Computed values

With PBEsol, we obtain for an atomically thin sheet of CeLaTe6 (-1% biaxial strain in its plane) a strain energy Es of 3.327 meV atom⁻¹ and an average in-plane stress σ2D (+ tensile, − compressive) of -2.171 N/m.
Calculations on SnSi3C2Ge2 (Pmm2) (+1.6% biaxial strain in the (001) plane) with r2SCAN yield a cell length a of 3.447 Å, a cell parameter along the b axis of 3.711 Å, a c-axis length of 10.34 Å, a volumetric mass density of 4.673 g/cm³, an avg. NN distance rNN of 2.134 Å and a minimum first-shell distance around Si of 1.967 Å.
With r2SCAN, we obtain for ScAlN2 (P3m1) (at 15 GPa) (remark: without LO-TO splitting) a highest phonon wavenumber at q = 0 (without LO–TO splitting) of 745 1/cm.
Calculations on GeC (Pm) (+1% uniaxial strain along [100]) with PET-OMat-S (machine-learned potential) yield a V/N of 13 Å3/atom.
Calculations on Cu4In3Sn (Pmm2) (-2.4% uniaxial strain along [001]) with PBE yield a near-Fermi-level density of states (DOS, window half-width ≈ 0.2 eV) of 0.344 states/eV per atom and a uniaxial tensile stress (negative in compression) of -2.233 GPa.
With PET-MAD-S 1.6+D3(BJ) (machine-learned potential), we obtain for ScInN2 (Cm) a V/N of 12 Å3/atom.
Calculations on Nb6CN2 (P-31c) with LDA yield a near-Fermi-level density of states (DOS, window half-width ≈ 0.4 eV) of 0.369 states/eV per atom.
Calculations on Hf5ZrN6 (P2/m) with PBEsol yield a V/N of 11 Å3/atom.